Compound & Symmetry & System & Method & Remark & Result \\
\hline
CoRh$_2$ & - & (0001)-oriented film, about 13 Å thick ({111} on the underlying cubic axes) & MS-PBEl & - & calculated band gap 0.00 eV \\
Sr2SnI6 & R-3m & neutral H interstitial, 36-atom cell & DD-RSH-CAM & - & calculated widest gap near the Fermi level 2.574 eV; calculated gap between filled and empty levels 2.574 eV; net spin moment of the cell 1 μB; largest spin moment on one atom 0.490 μB \\
MoWSTe$_3$ & Pm & substitutional iodine on the tellurium site ($\mathrm{I_{Te}}$) (site 3 of 6), 1 in 12 & r²SCAN & - & density of states within about 0.4 eV of the Fermi level 0.305 states/eV per atom \\
Hf3Co2Au3 & P-62m & (10-10) surface, 6.0 Å film & HSE12s & doubtful: it includes the strain energy of another functional's geometry & surface energy 2.49 J/m² \\
Mn2AlO6 & P-31m & - & MACE-MPA-0 (machine-learned potential) & - & shear modulus (Hill average) 84.12 GPa; Young's modulus (Hill average) 215.0 GPa; elastic constant C11 303.2 GPa; elastic constant C12 109.3 GPa; elastic constant C13 105.1 GPa; elastic constant C33 223.0 GPa \\
Cu$_3$NiPt$_2$ & C2/m & (100) facet, 15.6 Å film & r²SCAN & - & work function 4.88 eV \\
Sn$_2$Ge$_3$C & Cm & - & SOGGA & - & density of states within about 0.4 eV of the Fermi level 0.163 states/eV per atom \\
MgNiSn2 & Cmmm & (100) surface, 4.6 Å film & HSE12s & - & calculated band gap 0.00 eV \\
tetragonal copper cadmium germanium selenide & - & substitutional tin on the copper site ($\mathrm{Sn_{Cu}}$), 1 in 8 & GGA-PBEsol & - & substitution energy 1.46 eV \\
Mg2Zn3S2Te3 & R3m & (11-20) surface, 4.2 Å film & HSE & - & mean distance to the nearest neighbour 2.420 Å; distance between the film's outermost nuclei 3.138 Å; shortest distance between two atoms 2.256 Å \\
titanium dichloride (TiCl$_2$) & - & substitutional vanadium on the titanium site in a sheet, 1 in 12 & r²SCAN & - & electron affinity 3.78 eV \\
Au2Ag7 & P-62m & (10-10) surface, 20.6 Å film & HSE12s & - & calculated band gap 0.00 eV \\
CsC & Pnma & (010) facet, 7.4 Å film & DFT-LDA & doubtful: the cells may differ in a second way, such as a distortion that only some of them made, so their differences needn't come from the stated change & ionization potential 2.86 eV \\
Al$_2$Zn$_2$Ca & I4/mmm & (100) facet, 6.1 Å film & HISS & doubtful: it includes the strain energy of another functional's geometry & surface energy 1.15 J/m² \\
Ga$_3$ZnPt$_4$La$_2$ & P-4m2 & - & WC & - & density of states within about 0.4 eV of the Fermi level 0.658 states/eV per atom \\
Ti$_5$TaO$_{12}$ & C2/m & neutral vacancy on the titanium sublattice ($\mathrm{V_{Ti}}$) (site 1 of 3), 36-atom cell & HSE & doubtful: the run may have ended in a false, metastable or unconverged electronic or spin state & density of states within about 0.4 eV of the Fermi level 0.266 states/eV per atom \\